A nanosheet of O1-cobalt dioxide (1-layer-thick film) was studied in rev-vdW-DF2, where its work function equals 7.9 eV.

Within GGA-PBE, a (110) film of AuMg (about 9 Å thick, with Ag for the outermost Au) is found to have a work function of 3.8 eV.

ZnCuSe₂ (11-20) in R3m (4.0 Å thin film) was studied in r2SCAN+D3(BJ), where its work function equals 6.0 eV.

zirconium silicon telluride (100) in P4/nmm (20.4 Å thin film) was studied in GGA-PBEsol, where its work function equals 4.3 eV.

Within r²SCAN, Cu₂Pt (001) in Immm (11.9 Å thin film) is found to have a work function of 4.5 eV.

Within GGA-PBEsol, CsCl-type rhodium aluminide (110) (6.4 Å thin film) is found to have a work function of 4.8 eV.

Within GGA-PBEsol, a (101)-cut slab of CoMo (slab thickness ca. 8 Å, Miller indices {111} in the underlying cubic lattice, Rh substitution at the outermost Co positions) is found to have a work function of 5.2 eV.

Within DFT-LDA, Sn₂GeSi (010) in Cm (8.2 Å thin film) is found to have a work function of 4.5 eV.